First-principles data

compound  symmetry  theory  theoretical density [g/cm3]  energy above the convex hull of competing phases [meV per atom]  E_coh [eV/atom]  Fermi-level density of states [per eV per atom]
O3-TiNaO₂  R3̄m  r²SCAN+rVV10  4.06  -4  5.69  0.28